First-principles data

| Formula | Symmetry | Case | Method | Remark | Result |
|---|---|---|---|---|---|
| Mn substituting for Al at the coincidence interface of Al3Sc(111) with two sheets of graphene | - | one solute atom per 0.87 nm², matched at 3:16 surface cells, rotated by 30°, graphene strained by 1.8% and 1.8% | r2SCAN+rVV10 | not checked against measurements; an idealized interface, with no sites tried inside the graphene | segregation energy from a substitutional site in bulk Al3Sc (negative if bound) (most stable site) 0.22 eV |
| C-type Y2O3 | - | complex of a fluorine atom occupying an oxygen lattice site and a zirconium atom occupying an yttrium lattice site (FO–ZrY), charge -1, spin 1/2, on the Y site with 6 O at a mean 2.28 Å, about C1 symmetry, nucleus: Y with 5 O at 2.22 to 2.35 Å and 1 F at 2.31 Å, with the most spin | PBEsol on HSE06 geometries | - | net spin on the atom (in its Voronoi cell) 0.191 electrons |
| titanium silicide TiSi2 | Cmcm | iridium diffusion by exchange with a vacancy, on the Si site, paired with a V_Si, axes a < c < b | PBEsol on r2SCAN geometries | not checked against measurements | solute-vacancy binding energy (positive if they attract) -0.13 eV |
| Al(iPr-amd)(CH3)2 adsorbed on Co(0001) | - | iPr-amd: N,N'-diisopropylacetamidinate | rev-vdW-DF2 | this method missed its lab check on binding energies; some starts fell apart, so it may be short-lived | harmonic free energy of adsorption at 10 Pa (200 °C) 0.35 eV; harmonic free energy of adsorption at 10 Pa (300 °C) 0.64 eV; harmonic free energy of adsorption at 10 Pa (400 °C) 0.94 eV |
| bare Pd(111) | - | ordered monolayer of the carboxylic acid C11H5F17O2 (R-COOH → RCOO* + ½ H2, R = 1H,1H,2H,2H-perfluorodecyl), 2.54 molecules per nm², 1 per cell | BEEF-vdW on rev-vdW-DF2 geometries | not checked against measurements; r2SCAN+rVV10's magnetism here may be an artefact; without spin, though the layer may be magnetic | reaction energy per molecule (from the uncoated surface and the gas, negative if favourable) -0.64 eV |
| bare tetragonal SrTiO3(001), SrO-ended | - | ordered monolayer of the amine C4H11N (R-NH2 → RNH2*, R = butyl), grafting density 4.95 molecules/nm², 3 per simulation cell | BEEF-vdW on rev-vdW-DF2 geometries | this kind of calculation missed its lab check; such changes were mostly too negative | change in work function on coating (the step in the vacuum level, with no band bending) -0.31 eV |
| bare AlN(10-10) | - | ordered monolayer of the carboxylic acid C12H24O2 (R-COOH → RCOO* + H*, R = undecyl, H* on a surface anion), 3.24 molecules per nm², 1 per cell | r2SCAN+rVV10 on rev-vdW-DF2 geometries | this kind of calculation missed its lab check; such changes were mostly too negative | change in work function on coating (the step in the vacuum level, with no band bending) -1.48 eV |
| reaction Ru(chd)(CO)3* → Ru(CO)3* + chd* on Al/Ru-terminated RuAl(110) | - | chd: 1,3-cyclohexadiene | rev-vdW-DF2 | this method puts whole depositions too far uphill | reaction energy (each species adsorbed separately) -0.45 eV |